Ni5InP in P4/mmm, Ag substituting for Ni (12-fold site), 1 in 20 by PBEsol => substitution energy E<sub>sub</sub> 0.78 eV
CaMg2Au2 in P2/m, Ag substituting for Au, 1 in 12 by r2SCAN => substitution energy E<sub>sub</sub> 1.00 eV
Al8PAs6Sb in Pmm2, Si substituting for P, 1 in 4 by PBEsol (remark: doubtful) => substitution energy E<sub>sub</sub> 2.18 eV
hexagonal BCaPt<sub>3</sub> in P-6m2, substitutional N impurity at the B site (N<sub>B</sub>), 1 in every 6 substituted by vdW-DF3-opt2 (remark: doubtful: it includes the strain energy of another functional's geometry) => substitution energy E<sub>sub</sub> 4.11 eV